DFT results

According to HSE06, VWTa2C2 (Pm) has a density of states within about 0.2 eV of the Fermi level of 0.338 states/eV per atom.
According to OFR2, BaRuPb2O6 (R-3) has a formation energy of -1.47 eV per atom.
At the LDA level, InB3P2Sb2 (Cmm2) shows a density of states within about 0.2 eV of the Fermi level of 0.408 states/eV per atom.
According to PET-OMat-S (machine-learned potential), CaSrGe2Se4 (P2/m) has a volume of 26.2 Å³ per atom.